ωB97X-D3(BJ) predicts that gaseous Ni(OH)(dmamp)⁻ (doublet, anion of: (1-dimethylamino-2-methyl-2-propoxo)(hydroxo)nickel) has a shortest Ni-O distance (center to ligand) of 1.892 Å, a longest Ni-O distance (center to ligand) of 1.949 Å, a Ni-N distance of 2.174 Å, a smallest N-Ni-O angle of 84 degrees, a largest N-Ni-O angle of 106 degrees and a O-Ni-O angle of 169 degrees.